Computed values

At the ωB97M-V//ωB97X-D3(BJ) level, the Cl-loss channel forming HfCl(OH)⁻ in DEA to gaseous HfCl2(OH) (remark: not checked against measurements) shows a thermochemical threshold energy at 0 K of 4.35 eV. According to scalar-relativistic LDA, an isolated pair of neutral Ne and Cr atoms (lowest electronic state found, relative to the separate atoms) (remark: not checked against measurements) has an interaction energy (1.5 Å apart) of 4.404 eV, an interaction energy (1.6 Å apart) of 2.952 eV, an interaction energy (1.8 Å apart) of 1.311 eV, an interaction energy (2 Å apart) of 0.567 eV, an interaction energy (2.2 Å apart) of 0.248 eV and an interaction energy (2.4 Å apart) of 0.101 eV. According to RPBE, Cu self-diffusion along the coincidence interface of Cu(111) with N-terminated wurtzite AlN(000-1) (commensurate 13:9 interface supercell, rotated 13.9°, AlN strained -2.2%/-2.2%) (remark: the same calculation in r2SCAN missed its lab check; an idealized interface) has a formation energy of the Cu vacancy of 0.12 eV and a formation energy of the Cu self-interstitial of 0.17 eV. At the DFT (r2SCAN) level, O segregant at the N-terminated Mo(110)/TiN(111) coincidence interface (1 solute per 0.98 nm², 14:13 surface unit cell match, twist angle 0.8°, TiN strain 0.2% and -2.7%) (remark: not checked against measurements; an idealized interface, with no sites tried inside the TiN) shows a segregation energy from an interstitial site in bulk Mo (negative if bound) (most stable site) of -2.16 eV. According to ωB97M-V//ωB97X-D3(BJ), the polar dissociation of an isolated RuCl2Br molecule to RuClBr⁺ and Cl⁻ by electron impact (remark: not checked against measurements) has a thermochemical threshold energy at 0 K of 8.38 eV. At the binary-encounter-Bethe (BEB) theory on Hartree-Fock orbitals with an ωB97M-V threshold level, gaseous Ir(hfac)(cod) (name: (1,5-cyclooctadiene)(hexafluoroacetylacetonato)iridium) (remark: not checked against measurements; Hartree-Fock's electronic state may differ from DFT's) shows a total electron-impact ionization cross section at 50 eV of 34.4 Å², a total electron-impact ionization cross section at 70 eV of 38.2 Å², a total electron-impact ionization cross section at 100 eV of 38.8 Å², a total electron-impact ionization cross section at 200 eV of 32.9 Å², a total electron-impact ionization cross section at 500 eV of 20.4 Å² and a total electron-impact ionization cross section at 1000 eV of 12.7 Å². According to DFT (r2SCAN), Sn on Si's site next to interstitial N in diamond cubic Si (space group Fd-3m) (charge 0, Cs symmetry, local vibrational mode: the highest of 3) has a share of the mode's kinetic energy (on the defect's N) of 0.79, a share of the mode's kinetic energy (on a Si 1.73 Å from the defect's N) of 0.09, a share of the mode's kinetic energy (on a Si 1.76 Å from the defect's N, the higher in share of 2 such) of 0.07, a share of the mode's kinetic energy (on a Si 1.76 Å from the defect's N, the lower in share of 2 such) of 0.05 and an angle of the motion from a ⟨111⟩ direction (for the defect's N) of 8 degrees. At the ωB97X-D3(BJ) level, gaseous La(OMe) (name: methoxolanthanum) shows a zero-point energy of 1.115 eV, a lowest harmonic wavenumber of 130 cm-1 and a highest harmonic wavenumber of 3104 cm-1. According to DD-PBE0 on HSE06 geometries, oxygen-site nitrogen complexed with zinc-site copper in wurtzite zinc monoxide (space group P63mc, no. 186) (charge 0, spin 1, about C1 symmetry, nucleus: Zn with 1 N at 1.96 Å and 3 O at 1.97 to 2.00 Å, 3.16 Å from the atom with the most spin) has a quadrupole coupling eQVzz/h of ⁶⁷Zn of -10.1 MHz and a net spin on the atom (in its Voronoi cell) of 0.019 electrons. At the ωB97M-V//ωB97X-D3(BJ) level, the reaction ReOCl⁺(g) → ReO(g) + Cl⁺(g) (remark: not checked against measurements; a ground state's spin is unsure; lacks the spin-orbit correction) shows a dissociation energy at 0 K of 8.75 eV. At the rev-vdW-DF2 level, the band of the wag of NH2 bonded to Hf and Si (the lower in wavenumber of 2 such; one mode per cell) at the reacting site after the step N-H* + HfCl4 → N-HfCl3* + HCl on α-cristobalite SiO2(101) surface with 4.9 NH2/nm² (simulation cell of 1.6 nm²) (remark: not checked against measurements; one of several forms of this termination; the product may have lower forms) shows an infrared intensity (per cell, field normal to the surface) of 6.0 km/mol. According to DFT (r2SCAN), an O atom (bonded to 2 In, 1 Ga and 1 Zn; 3.10 Å from the defect) at an O vacancy holding one H (charge +1; as H on metal; the missing O was bonded to 2 In, 1 Ga and 1 Zn; nearest metals In at 2.1 Å, In at 2.3 Å, Ga at 2.3 Å, Zn at 3.0 Å and Zn at 3.4 Å) in amorphous In-Ga-Zn-O (In:Ga:Zn = 2:1:3) (remark: such values missed their lab check; a learned potential made the glass) has a quadrupole coupling C_Q of ¹⁷O of -1.63 MHz and a field-gradient asymmetry η of 0.89. According to DFT (r2SCAN), an In atom (bonded to 6 O; to 5 O without the defect; 3.34 Å from the defect) at an O vacancy holding one H (charge +1; as H on metal; the missing O was bonded to 3 In and 1 Ga; nearest metals Ga at 1.8 Å, In at 2.3 Å, In at 2.4 Å, Ga at 3.2 Å and In at 3.3 Å) in amorphous indium gallium oxide with an atomic In:Ga ratio of 1:1 (remark: such values missed their lab check, which had only other elements; a learned potential made the glass) has a quadrupole coupling C_Q of ¹¹⁵In of 283 MHz and a field-gradient asymmetry η of 0.48. At the HSE06 + Boltzmann transport with a constant relaxation time level, orthorhombic ScPdSi (space group Pnma, no. 62) (r2SCAN-optimized geometry with lattice parameters b < a < c) (remark: the same calculation in r2SCAN missed its lab check on Hall coefficients for a constant mean free path; so anisotropic that a polycrystal's value can lie far from the mean) shows an ordinary weak-field Hall coefficient at 295 K (negative if electron-like) (field along a) of 4.67 ×10⁻¹⁰ m³/C, an ordinary weak-field Hall coefficient at 295 K (negative if electron-like) (field along b) of 4.02 ×10⁻¹⁰ m³/C, an ordinary weak-field Hall coefficient at 295 K (negative if electron-like) (field along c) of 4.02 ×10⁻¹⁰ m³/C and an ordinary weak-field Hall coefficient at 295 K (negative if electron-like) (averaged over directions) of 4.23 ×10⁻¹⁰ m³/C. According to PBEsol ΔSCF on r2SCAN+rVV10 geometries, a Cl atom (bonded to 3 Ru of the surface) of adsorbed atomic Cl on Ru(0001), with a full layer of H in fcc hollows (coverage 0.99 per nm²) has a core-level Cl 2p3/2 binding energy (from the Fermi level, calibrated to one measured line) of 198.55 eV. According to HSE06 on r2SCAN+rVV10 geometries, Ca-substituted polar orthorhombic HfO2 with Ca on 6.25% of cation sites and 3.12% of the O sites vacant to compensate it (fully relaxed at zero stress, one Hf30Ca2O62 special quasirandom structure, uniform switching path that exchanges the polar and spacer layers) has a computed band gap (at the transition state) of 5.40 eV. At the DFT (r2SCAN) level, a Zn atom (bonded to 4 O; 2.89 Å from the defect) at interstitial H (charge -1; as a hydroxyl; nearest metals Ga at 2.4 Å, In at 2.6 Å, Zn at 2.9 Å, Ga at 3.1 Å and Ga at 3.3 Å) in amorphous In-Ga-Zn-O (In:Ga:Zn = 1:1:2) (remark: not checked against measurements; a learned potential made the glass; metals trap two of the electrons, and in HSE06 such forms are almost never as stable as charge +1; includes a lasting rearrangement of the glass; without the cell's charged background, about 0.2 eV higher per unit of positive charge; with the core hole its sign may differ) shows an initial-state Zn 1s binding-energy shift (relative to its element's mean in the defect-free film) of 0.00 eV and an initial-state Zn 1s binding-energy shift (relative to the same atom without the defect) of -0.20 eV. At the DFT (r2SCAN) level, the Σ9 (221)[1-10] symmetric tilt grain boundary in fluorite CoSi2 (remark: not checked against measurements; may include another fault beside the boundary; a lower structure may exist) shows a work of separation of 2.75 J/m². According to scalar-relativistic r2SCAN, a pair of neutral Mo and W atoms in vacuum (spin-polarized (unrestricted), lowest state found) (remark: spin-contaminated, so the true ground state's may differ) has a net number of unpaired spins (1.4 Å apart) of 0.00 and a net number of unpaired spins (2 Å apart) of 0.00. According to r2SCAN+rVV10, adsorbed COS on clean NiAl(110) (coverage 1.08 per nm², reacted: split into CO (on Ni) and S (on Al and Ni), 1 S-C bond opened) (remark: this method missed its lab check; other products may be lower) has a reactive adsorption energy from the gas (negative if exothermic) of -2.75 eV. At the B2GP-PLYP-D3(BJ)//ωB97X-D3(BJ) level, the Rh(CO)⁻ + PF3 channel of dissociative attachment to Rh(CO)(PF3) in the gas phase (remark: not checked against measurements) shows a thermochemical threshold energy at 0 K of 0.05 eV. According to optB88-vdW//r2SCAN+rVV10, the reaction MoO2Cl2 → MoOCl2* + O* at a full inhibitor layer of methanethiol (bound by MeSH → CH3S* + ½ H2; 7.8 per nm²), less one molecule per cell, on bare molybdenum(110) (supercell area of 1.54 nm²) (remark: not checked against measurements; a higher saddle may lie on the way; the inhibitors move aside, over an unknown barrier) has a transition-state energy (relative to the separated reactants) of -2.18 eV and a shift of the transition-state energy by the inhibitor (inhibited less uninhibited surface, each at its best site) of 2.45 eV. At the transition-state theory with Eckart tunneling on ωB97M-V//ωB97X-D3(BJ) level, the gas-phase ligand exchange SiH3N(CH3)2 + Al(N(CH3)2)3 → SiH2(N(CH3)2)2 + AlH(N(CH3)2)2 (remark: not checked against measurements; a lower saddle may exist; overstated, as the saddle lies below the reactants) shows a log10 of the reaction probability per collision (100 °C, high-pressure limit) of -7.5, a log10 of the reaction probability per collision (200 °C, high-pressure limit) of -7.5, a log10 of the reaction probability per collision (300 °C, high-pressure limit) of -7.6 and a log10 of the reaction probability per collision (400 °C, high-pressure limit) of -7.6. At the harmonic transition-state theory on rev-vdW-DF2 level, the elementary step SiH2I2* → SiHI2* + H* over the silicon-terminated (021) facet of C49-phase TiSi2 (axis convention a < c < b) (remark: this method missed its lab check on barriers; it probably has a faster way to split; the saddle is mainly another motion than the bond's breaking; further bonds break past the saddle) shows a log10 of the forward rate constant in s⁻¹ (200 °C) of 10.9, a log10 of the forward rate constant in s⁻¹ (300 °C) of 11.2, a log10 of the forward rate constant in s⁻¹ (400 °C) of 11.3 and a log10 of the reaction probability per collision from the gas (300 °C) of -1.7. According to HISS, hydrogen interstitial near the heterointerface of an amorphous HfO2 film on amorphous InGaZn4O7 (depth of 5.8 Å in amorphous HfO2 from interface 2, 1 O neighbor(s) in charge state +1, 2 Hf neighbor(s) in charge state -1, EF = E_VBM of a-InGaZn4O7, referenced to molecular H2) (remark: one site in one model; not checked against measurements) has a formation energy (charge 0) of 2.48 eV and a formation energy (charge -1) of 5.14 eV. According to BEEF-vdW on rescaled rev-vdW-DF2 geometries, inward diffusion of F at the Al-terminated γ-TiAl(110) surface (indices of the four-atom cell, 1.5 F atoms/nm², from its most stable site on the surface to that up to 2.15 Å deep) (remark: not checked against measurements) has an overall barrier (without zero-point energy) of 2.81 eV. At the PBEsol ΔSCF on HSE06 geometries level, a Si atom (bonded to 4 O at 1.57 to 1.68 Å; 0.6 Å into the amorphous SiO2 from the interface) in a stack of a-SiO2/β-Ga2O3(010) (remark: atoms' shifts narrowly missed their lab check; one small model of the interface; the frozen core made Si's shifts 12% too large in test molecules) shows a core-level Si 2p binding-energy shift (relative to the mean line inside the amorphous SiO2) of -0.32 eV, an initial-state part of the Si 2p shift (relative to the mean line inside the amorphous SiO2) of 0.06 eV and a final-state (screening) part of the Si 2p shift (relative to the mean line inside the amorphous SiO2) of -0.38 eV. At the RPBE//rev-vdW-DF2 level, the reaction WOF4* + SiCl3* → WOF3* + SiCl3F* on Si-terminated tetragonal WSi2(112) (remark: this method puts whole depositions too far uphill) shows a reaction energy (each species adsorbed separately) of -0.62 eV. According to PBE0-D3(BJ)//ωB97X-D3(BJ), gaseous Rh(C5Me5)(CO) (name: carbonyl(pentamethylcyclopentadienyl)rhodium) (remark: not checked against measurements; lacks the spin-orbit correction) has an anion vertical detachment energy of 1.49 eV. At the DFT (r2SCAN) level, N on C's site next to O on C's site in 4H-SiC (space group P63mc) (in its lowest form at each charge) (remark: not checked against measurements) shows a relaxation volume (charge -1, Fermi level at the valence band top) of 5.0 Å³, a relaxation volume (charge -1, Fermi level at the conduction band bottom) of 4.6 Å³, a slope of the formation energy with tensile biaxial strain in the (001) plane (charge -1, Fermi level at the valence band top) of -243 meV/%, a slope of the formation energy with tensile strain under uniaxial stress along [100] (charge -1, Fermi level at the valence band top, minimum over orientations) of -159 meV/% and a slope of the formation energy with tensile strain under uniaxial stress along [100] (charge -1, Fermi level at the valence band top, maximum over orientations) of -54 meV/%. According to DFT (r2SCAN), an O atom (bonded to 3 Ga at 1.85 to 1.93 Å) in amorphous In-Ga-Zn-O (In:Ga:Zn = 1:4:1) (quenched structure 2, no defects) (remark: such values missed their lab check; a learned potential made the glass) has a quadrupole coupling C_Q of ¹⁷O of 4.35 MHz and a field-gradient asymmetry η of 0.36. At the transition-state theory on rev-vdW-DF2//r2SCAN+rVV10 level, the reaction HfCl4 → HfCl3* + Cl* at a full inhibitor layer of 1,2,4-triazole (bound by triazole → C2H2N3* + ½ H2; 5.4 per nm²) on bare copper(111) (10 Pa gas pressure, 1.48 nm² cell) (remark: not checked against measurements; from a constrained structure, not a true saddle; the inhibitors move aside, over an unknown barrier; with estimated vibrations) shows a Arrhenius activation energy of the reaction from the adsorbed state (250 °C) of 0.47 eV, a log10 of the rate constant of the reaction from the adsorbed state in s⁻¹ (250 °C) of 8.6, a log10 of the reverse rate constant in s⁻¹ (250 °C) of 6.5 and a log10 of the forward rate per site in s⁻¹, ignoring the reverse reaction (250 °C) of 4.1.